At the r2SCAN+D3(BJ) level, monoclinic C2H4O2SSe (space group No. 7) (-2% uniaxial strain along [010]) (remark: doubtful) shows a directionally averaged hole effective mass (harmonic mean) of 1.581 m_e.